First-principles data

Task: estimate the HSE06 hybrid DFT result for hexagonal CaHMnP in P6₃mc, no. 186 (remark: not the ground state).
Answer: density of states within about 0.2 eV of the Fermi energy 0.205 states/eV per atom, spin polarization around the Fermi energy -55.92 % and maximum local spin moment 4.232 μ_B

Task: estimate the DFT (PBEsol) result for MnCu4S5 in I-4 (-2% biaxial strain in the (001) plane).
Answer: density of states within about 0.2 eV of the Fermi energy 0.452 states/eV per atom, spin polarization around the Fermi energy 39.04 %, maximum local spin moment 1.533 μ_B, energy relative to the unstrained structure 3.582 meV/atom and average in-plane stress (tensile positive) -1.579 GPa

Q: What does r2SCAN+D3(BJ) give for orthorhombic O₂Se in P2₁2₁2₁, no. 19 (applied [100]–[001] shear of +3.6%)?
A: The electron band mass is 1.32 mₑ.

Task: estimate the HSE03 result for rhombohedral Al₃Mg₂Rh in R3̄m, no. 166.
Answer: density of states within about 0.2 eV of the Fermi energy 0.287 states/eV per atom, GH 63.39 GPa, Young's modulus E in the Hill approximation 156.3 GPa, elastic stiffness constant C11 169.9 GPa, elastic stiffness constant C12 48.37 GPa and elastic stiffness constant C13 56.78 GPa

Task: estimate the HSE06 hybrid DFT result for tetragonal Al₄C₂SSe in I4̄, no. 82.
Answer: calculated lowest direct bandgap 2.295 eV and orientationally averaged effective hole mass (harmonic average) 0.449 mₑ

Q: What does MACE-MPA-0 (machine-learned potential) give for GaBAl3O8 in Cm (remark: without LO-TO splitting)?
A: The top zone-centre optical mode is 1055 cm⁻¹.

Q: What does HSE06+D3(BJ) give for monoclinic C₇H₅F₂NO in P2₁, no. 4 (at p = 6 GPa)?
A: The calculated lowest direct bandgap is 4.559 eV.

Task: estimate the r2SCAN+rVV10 result for Ni5GaSe2 in I4/mmm (-3% biaxial strain in the (001) plane, other dimensions held).
Answer: density of states within about 0.2 eV of the Fermi energy 0.460 states/eV per atom, energy relative to the unstrained structure 20.68 meV/atom and average in-plane stress (tensile positive) -8.455 GPa